Calculated properties

RPBE gives iridium at the Σ17 (530)[001] symmetric tilt boundary of bcc Mo (one segregated atom for every 0.87 nm² of boundary) (remark: the same calculation in r2SCAN missed its lab check) a min E$_{seg}$ vs. substitutional solute in bulk Mo (E$_{seg}$ < 0: segregation favored) of -1.25 eV.